In1 S1 Sb1 (Cm), (0 1 0) surface, In1 S1 Sb1 termination above In1 S1 Sb1, from the bulk band edges by hybrid DFT (HSE06) => EA 3.94 eV
P2 S6 Sr2 (P2₁/c), (0 1 0) surface, S termination above S, from the bulk band edges by hybrid DFT (HSE06) => EA 2.61 eV
Ca₂(C₂O₄)Cl₂·2H₂O (C2/m), (1 1 0) surface, Ca termination above OH, from the bulk band edges by hybrid DFT (HSE06) => EA 2.05 eV
Mg₃Nb₂O₈ (magnesium niobium oxide) (Cmce), (0 0 1) surface, a half-occupied layer of Mg₂O₂ termination above O, Nb, MgO₄, Nb, O and Mg₂O₂, from the bulk band edges by DFT (r2SCAN) => EA 1.76 eV
InGaAs₂ (indium gallium arsenide) (I4̄2d), (0 0 1) surface, a half-occupied layer of As termination above InGa, from the bulk band edges by hybrid DFT (HSE06) => EA 4.42 eV
baddeleyite-type TiO2 (P21/c), (001) surface, ending in O over O and Ti, from the bulk band edges by DFT (r2SCAN) => EA 5.16 eV [experiment: TiO2 (phase not stated): electron affinity 4.2 eV (approximate, solar cell photoanode)]
SrCa3Sn2 (Pmc21), (010) surface, ending in Ca over Sn, from the bulk band edges by DFT (r2SCAN) => EA 2.39 eV
Cu₃GaAl₂Se₆ (copper gallium aluminum selenide) (C2), (1 1 1) surface, 3 Se termination above 3 Al, 3 Se and Ga₂Al, from the bulk band edges by hybrid DFT (HSE06) => EA 4.00 eV
O6 Te1 Tl6 (R3̄), (011̄2) surface, TlO termination above Tl, from the bulk band edges by hybrid DFT (HSE06) => EA 2.56 eV
B1 La3 O9 W1 (P6₃), (112̄0) surface, La termination above La and 2 O, from the bulk band edges by hybrid DFT (HSE06) => EA 1.08 eV
CaRhF₆ (calcium rhodium fluoride) (R3̄), (0001) surface, Ca termination above 3 F, from the bulk band edges by DFT (r2SCAN) => EA 6.98 eV
Gd2 O1 Se2 (Pnma), (0 0 1) surface, Se termination above Gd, Gd, O, Se and Se, from the bulk band edges by DFT (r2SCAN) => EA 4.15 eV